monoclinic HfTe2Cl2 [C2/m, #12], (001) facet, 12.9 Å slab
functional: MS-PBEl
electron affinity: 4.5 eV

orthorhombic CaLaCuSSe2 [Cmcm, #63], V_S[0], 36-atom simulation cell, with respect to the elemental phases
functional: BEEF-vdW
remark: doubtful: it includes the strain energy of another functional's geometry
formation energy: 4.1 eV

CaPt2ZnSi [P4/nmm], neutral Pt-on-Si antisite, 30-atom cell, from the pure elements
functional: SOGGA
remark: doubtful: it includes the strain energy of another functional's geometry
formation energy: 1.6 eV

Rb4I3BrF4 [Amm2]
functional: DFT-HSE06
volume: 31 Å³/atom

rocksalt tin monoselenide [Fm-3m, #225], Nb_Sn, 25% Nb-doped
functional: PBEsol+DMFT
largest lasting moment of a d shell in the paramagnet: 2.784 μB
largest instantaneous moment of a d shell: 2.944 μB

hexagonal zirconium aluminum nitride (Zr4AlN3) [P6_3/mmc, #194], Al_N[0] (site 2 of 2), periodic cell with 48 atoms
functional: DFT-r2SCAN
mean outward shift of the defect site's first shell of neighbours: 0.205 Å
largest shift of a host atom: 0.321 Å

La4GeSb, (001) film, about 9 Å thick (on the ordered crystal's own axes)
functional: DFT (LDA)
work function: 3.8 eV

triclinic MgLiCuSiSTe3 [P1, #1]
functional: PET-OMAD-S+D3(BJ) (machine-learned potential)
shear modulus (Hill average): 15.88 GPa
Young's modulus (Hill average): 42.89 GPa
highest zone-centre vibration of the computed cell: 464.9 cm⁻¹
energy of mixing from MgCu2SiSTe3 and MgLi2SiSTe3 in the Cm structure: 2.459 meV/atom
Poisson's ratio (Hill average): 0.351
longitudinal speed of sound in a polycrystal: 3.893 km/s

Ag2GeTe3 [Cc], Nb substituting for Ge, 1 in 6
functional: MS-B86bl
remark: doubtful: it includes the strain energy of another functional's geometry
substitution energy: 0.2 eV

tetragonal Nb6WPd intermetallic [I4/mmm, #139], Zr_Nb (next to 12 Nb, 1 Pd and 1 W), 1/24 substitution
functional: DFT-r2SCAN
density of states within about 0.4 eV of the Fermi level: 0.813 states/eV per atom

hexagonal Sc3RuAl3Sn2 intermetallic [P-62m, #189], Hf_Sc, 1/9 substitution
functional: HISS+SOC
density of states within about 0.4 eV of the Fermi level: 0.188 states/eV per atom

hexagonal Ca2LaGa6 intermetallic [P6/mmm, #191], (10-10) facet, 12.7 Å slab
functional: HSEsol
work function: 4.3 eV